{"compound": "BaMgPt2In", "space_group": "I-4m2", "method": "HSE06", "formation energy [eV per atom]": -0.83}
{"compound": "Ga3Al2N2P3", "space_group": "Cm, #8", "system": "(010)-oriented surface, 7.1 Å film", "method": "HSE06", "computed band gap [eV]": 2.49}
{"compound": "Au5Cu", "space_group": "Cmmm, #65", "system": "(010)-oriented surface, 12.2 Å film", "method": "PBEsol", "remark": "doubtful", "density of states N(E) averaged over approximately E_F ± 0.2 eV [states/eV per atom]": 0.270}
{"compound": "La2Ga2Sn", "space_group": "P4/mbm, #127", "system": "Si atom occupying a Ga lattice site, 1 in 12", "method": "r2SCAN", "density of states N(E) averaged over approximately E_F ± 0.4 eV [states/eV per atom]": 0.517}
{"compound": "Mg2HgS3", "space_group": "Fdd2", "system": "(010) surface, 12.1 Å film", "method": "HSE12", "IP [eV]": 7.10}
{"compound": "L12 TiIr3", "space_group": "Pm-3m, #221", "system": "(111)-oriented surface, 8.9 Å film", "method": "LDA", "remark": "doubtful: it includes the strain energy of another functional's geometry", "γ_surf [J/m^2]": 3.00}
{"compound": "TiCrCo2", "space_group": "P4/mmm", "system": "neutral Ti-on-Co antisite, 32-atom cell", "method": "r2SCAN", "remark": "doubtful", "mean outward displacement of first-shell atoms from the defect site [Å]": 0.071, "largest displacement of a host atom [Å]": 0.095}
{"compound": "KMgSbCl6", "space_group": "P312", "system": "(11-20) surface, 13.4 Å film", "method": "SCAN+rVV10", "computed direct band gap [eV]": 3.678}
{"compound": "AuAg5Zn6", "space_group": "P-1, #2", "system": "neutral Ag vacancy defect (site 1 of 3), 24-atom cell", "method": "PBEsol", "remark": "doubtful: a label or description may not fit the structure that was computed", "mean outward displacement of first-shell atoms from the defect site [Å]": -0.103}
{"compound": "La2YP2", "space_group": "P4/mbm", "method": "r2SCAN", "average volume per atom [Å3/atom]": 25.7}
{"compound": "YHOS", "space_group": "P2_1/m, #11", "system": "Mg atom occupying an Y lattice site, 1 in 8", "method": "HSE06", "remark": "doubtful: it includes the strain energy of another functional's geometry", "substitution energy E_sub [eV]": 4.97}
{"compound": "BaCdAsF", "space_group": "P4/nmm, #129", "system": "(100)-oriented surface, 10.9 Å film", "method": "LDA", "IP [eV]": 3.81}
{"compound": "Sb2SSe2", "space_group": "R-3m, #166", "system": "sheet, 1 layer", "method": "TASK", "conduction band minimum below the vacuum level [eV]": 4.23}
{"compound": "SrAu3Ge", "space_group": "C2/m, #12", "system": "neutral Au antisite on the Ge site, 30-atom cell, from the pure elements", "method": "r2SCAN", "E_form [eV]": 0.38}
{"compound": "Mn3Fe4", "space_group": "C2/m, #12", "system": "(100)-oriented surface, 8.0 Å film", "method": "HISS", "remark": "doubtful: it includes the strain energy of another functional's geometry", "γ_surf [J/m^2]": 0.70}
{"compound": "SrBiO2Cl", "space_group": "P2_1/m, #11", "method": "r2SCAN+D4", "directional harmonic mean hole mass ⟨1/m_h*⟩⁻¹ [m_e]": 1.627}
{"compound": "Sr5Pt2Sn", "space_group": "Fmmm, #69", "system": "Ni atom occupying a Pt lattice site, 1 in 8", "method": "PBEsol", "density of states N(E) averaged over approximately E_F ± 0.4 eV [states/eV per atom]": 0.552}
{"compound": "RbSr2BiO5", "space_group": "Immm, #71", "method": "HSE06", "lattice constant a [Å]": 4.225, "unit-cell edge length b [Å]": 6.320, "c-axis lattice parameter [Å]": 11.54, "density ρ [g/cm³]": 5.922, "mean NN distance [Å]": 2.282, "min. internuclear distance [Å]": 2.085}
{"compound": "V8Ni", "space_group": "I4/mmm, #139", "system": "neutral vanadium vacancy defect (14-fold site), 27-atom cell, V-rich", "method": "HSE06", "remark": "doubtful: it includes the strain energy of another functional's geometry", "E_form [eV]": 2.81}
{"compound": "Zr3Pd4Sb4", "space_group": "I-42m, #121", "method": "PET-MAD-S 1.6 (machine-learned potential)", "average volume per atom [Å3/atom]": 23.0}
{"compound": "GeSSe", "space_group": "P2_1/c, #14", "system": "sheet, 2 layers", "method": "rev-vdW-DF2", "conduction band minimum below the vacuum level [eV]": 4.41}
{"compound": "MgZn6O7", "space_group": "R3, #146", "method": "DSH", "computed largest eigenvalue gap in the neighborhood of the Fermi level [eV]": 4.056, "computed electronic gap between occupied and empty levels [eV]": 4.056}
{"compound": "LaIrO4", "space_group": "P2_1/c, #14", "method": "r2SCAN", "formation energy [eV per atom]": -2.04}
{"compound": "MnFe2Ni2", "space_group": "R-3m, #166", "method": "PET-OMat-S (machine-learned potential)", "c44 [GPa]": 36.93, "ν_VRH": 0.379, "polycrystalline longitudinal sound velocity [km s⁻¹]": 4.978, "polycrystalline transverse sound velocity [km s⁻¹]": 2.199, "Debye temperature from elastic constants [K]": 328.4}